According to r2SCAN, orthorhombic Pt2LaGe (Pnma) has a DOS(E_F) of 0.26 per eV per atom. According to r²SCAN+U, K2CrO3 (C2/c) has a site-projected magnetic moment of Cr of 1.57 Bohr magnetons. According to r2SCAN, YAgHgCd (F-43m) has an unscreened intraband plasma energy of 5.12 eV, a ħω of the lowest plasmon of 9.85 eV, a plasmonic figure of merit −ε′/ε″ at 633 nm of 1.1, a total solar absorptance of an opaque surface of 38 %, a daylight transmittance of a 10 nm film of 33 % and a mean interband ε″ (800–2500 nm) of 30. According to r²SCAN+rVV10, CsRb2CaBr5 (Immm) has a conduction-band density-of-states effective mass of 0.41 m_e, an effective density of states in the conduction band at 300 K of 6.5e+18 per cm³, an energy separation between the two lowest conduction bands of 0.87 eV, an effective hole mass of 2.0 m_e, a valence band DOS mass of 7.7 m_e and a valence-band effective DOS at 300 K of 5.4e+20 per cm³. At the r2SCAN level, rhombohedral IrCaSr3O6 (R-3c) shows a bulk modulus B_0 of 113 GPa. At the r²SCAN + spin-orbit coupling level, Na6MnCl8 (Fm-3m) shows a magnetic anisotropy energy density of -0.0059 MJ/m³ and an anisotropy energy E_ani of -0.013 meV per magnetic atom. According to r2SCAN, orthorhombic AlV11 (Immm) has an elastic shear modulus of 45.6 GPa, a Young's modulus E of 124 GPa, a Poisson's coefficient ν of 0.36, a ρ of 5.94 g/cm^3, a bulk modulus of 142 GPa and an A_U of 0.18. According to r2SCAN, monoclinic Y4Ni2Ge4Bi (C2/m) has an average QTAIM charge of Y of 1.61 e, an average QTAIM charge of Ni of -0.52 e, an average QTAIM charge of Ge of -1.15 e and an average QTAIM charge of Bi of -0.80 e. According to r2SCAN, trigonal Zn2Hf8C3N3 (P-3m1) has a DOS(E_F) of 0.29 per eV per atom. At the r2SCAN level, Zr2NiZn6 (P-3m1) shows an elastic shear modulus of 44.1 GPa, a Young's modulus E of 118 GPa, a Poisson's coefficient ν of 0.34, a ρ of 7.59 g/cm^3, a bulk modulus of 119 GPa and an A_U of 1.7. According to r²SCAN+U, Cu2PdF6 (C2/c) has a maximum spin moment within an atomic sphere of 0.77 Bohr magnetons and an energy of the most stable non-altermagnetic spin configuration with respect to the most stable altermagnetic one of -3.9 meV per magnetic atom. According to r2SCAN, tetragonal GaHf4Si (P4/mcc) has an unscreened intraband plasma energy of 3.47 eV, a lowest principal unscreened plasma frequency of 2.91 eV, a ħω of the lowest plasmon of 16.95 eV, a total solar absorptance of an opaque surface of 47 %, a daylight transmittance of a 10 nm film of 30 % and a spectral width of the indefinite-permittivity range of 0.00 eV.